Calculated properties

A (110) slab of γ-titanium aluminide (9.9 Å slab) was studied in GGA-PBEsol, where its surface energy per unit area equals 1.80 J/m².
A (11-20) slab of HfSiC2 (P3m1) (5.0 Å slab) was studied in GGA-PBE, where its surface energy per unit area equals 1.79 J/m².
Within PET-OMAD-S (machine-learned potential), a (0001) slab of 4H-copper (P63/mmc) (14.5 Å slab) is found to have a surface energy per unit area of 1.63 J/m². As measured, Cu (fcc, Fm-3m) has a mean surface energy of 1.7 J/m².
The (001) surface of LiAlO2 (P41212) (9.4 Å film) was studied in PET-MAD-S 1.6+D3(BJ) (machine-learned potential), where its surface energy per unit area equals 2.04 J/m².
A (10-10) slab of hexagonal palladium silicide (11.1 Å slab) was studied in PET-OMAD-S (machine-learned potential), where its surface energy per unit area equals 1.69 J/m².
A (11-20) slab of Al3N2As (P3m1) (6.5 Å slab) was studied in PET-OMAD-S (machine-learned potential), where its surface energy per unit area equals 0.63 J/m².
Within r²SCAN, a (100) slab of BaCdPF (P4/nmm) (8.7 Å slab) is found to have a surface energy per unit area of 0.72 J/m².
A (010) slab of zirconium dioxide (ZrO2) (Pnma) (8.0 Å slab) was studied in rigid-ion Morse (force field), where its surface energy per unit area equals 1.07 J/m². Experiment gives ZrO2 (amorphous) a mean surface energy of 0.7 J/m² (surface enthalpy, derived from experimental data).
Within LDA, a (100) slab of Pd2Au3Ag (C2/m) (6.9 Å slab) (remark: doubtful: it includes the strain energy of another functional's geometry) is found to have a surface energy per unit area of 1.59 J/m².
Within PBEsol+D3, a (0001) slab of alpha-gallium(III) oxide (6.7 Å slab) (remark: doubtful: it includes the strain energy of another functional's geometry) is found to have a surface energy per unit area of 1.65 J/m².
A (10-11) slab of ilmenite potassium metaantimonate (9.1 Å slab) was studied in r²SCAN, where its surface energy per unit area equals 0.72 J/m².
Within LDA, the (110) surface of TiTaRu2 (P4/mmm) (6.6 Å film) (remark: doubtful: it includes the strain energy of another functional's geometry) is found to have a surface energy per unit area of 2.89 J/m².
Within GGA-PBE, a (100) slab of LaPd2Ge2 (I4/mmm) (8.7 Å slab) (remark: doubtful: it includes the strain energy of another functional's geometry) is found to have a surface energy per unit area of 1.10 J/m².
A (11-20) slab of In2AlPSb2 (P3m1) (4.4 Å slab) was studied in LDA (remark: doubtful: it includes the strain energy of another functional's geometry), where its surface energy per unit area equals 0.42 J/m².
Within r²SCAN, a (001) slab of face-centered cubic lanthanum (10.3 Å slab) is found to have a surface energy per unit area of 0.76 J/m².
The (11-20) surface of In2GaSbAs2 (P3m1) (8.8 Å film) was studied in revPBE+D3(BJ) (remark: doubtful: it includes the strain energy of another functional's geometry), where its surface energy per unit area equals 0.71 J/m².
A (111) slab of face-centered cubic aluminum (14.0 Å slab) was studied in r²SCAN, where its surface energy per unit area equals 0.92 J/m². In the lab, Al (Fm-3m) shows a mean surface energy of 1.14 J/m² (in ultra high vacuum or helium).
Within EAM (force field), a (110) slab of CoAgAl2 (P4mm) (4.5 Å slab) is found to have a surface energy per unit area of 1.07 J/m².
The (001) surface of GeSiO4 (P21) (14.1 Å film) was studied in GGA-PBEsol, where its surface energy per unit area equals 1.58 J/m².
A (010) slab of SiGe2N4 (P21/m) (6.0 Å slab) was studied in SevenNet-0 (machine-learned potential), where its surface energy per unit area equals 2.02 J/m².
Within LDA, a (11-20) slab of MgZnO2 (R-3m) (6.1 Å slab) (remark: doubtful: it includes the strain energy of another functional's geometry) is found to have a surface energy per unit area of 2.00 J/m².
Within PBE+D3(BJ), a (001) slab of CsGaS2-mC16 (8.3 Å slab) (remark: doubtful: it includes the strain energy of another functional's geometry) is found to have a surface energy per unit area of 0.48 J/m².
Within GGA-PBEsol, the (110) surface of zinc-blende InP (F-43m) (16.7 Å film) is found to have a surface energy per unit area of 0.70 J/m². In the lab, it shows a surface energy of 0.86 J/m² (single crystal, (110) face, indentation bend fracture).
A (11-20) slab of HfMoCN (P3m1) (9.0 Å slab) was studied in GGA-PBEsol (remark: doubtful: it includes the strain energy of another functional's geometry), where its surface energy per unit area equals 2.87 J/m².
Within PBE+D4, a (11-20) slab of GaAlAsBi (R3m) (12.6 Å slab) (remark: doubtful: it includes the strain energy of another functional's geometry) is found to have a surface energy per unit area of 0.54 J/m².
A (010) slab of TaNbB2 (Amm2) (8.2 Å slab) was studied in PET-OMAD-S (machine-learned potential), where its surface energy per unit area equals 3.91 J/m².
Within LDA, a (11-20) slab of GaAlB2N4 (P3m1) (4.3 Å slab) is found to have a surface energy per unit area of 1.60 J/m².
The (11-20) surface of GeC (R-3m) (4.9 Å film) was studied in GGA-PBE, where its surface energy per unit area equals 1.39 J/m².
A (110) slab of rutile titanium dioxide (12.9 Å slab) was studied in PET-MAD-S 1.6+D3(BJ) (machine-learned potential), where its surface energy per unit area equals 0.85 J/m². In experiments on TiO2 (rutile, P42/mnm), the mean surface energy is 2.2 J/m² (calorimetry).
A (0001) slab of hexagonal Ni3Sn (4.2 Å slab) was studied in SevenNet-0 (machine-learned potential), where its surface energy per unit area equals 1.24 J/m².
Within LDA, a (001) slab of RhCo2 (Immm) (15.4 Å slab) (remark: doubtful: it includes the strain energy of another functional's geometry) is found to have a surface energy per unit area of 2.79 J/m².
A (0001) slab of ilmenite magnesium titanate (9.2 Å slab) was studied in PET-OMAD-S (machine-learned potential), where its surface energy per unit area equals 1.10 J/m².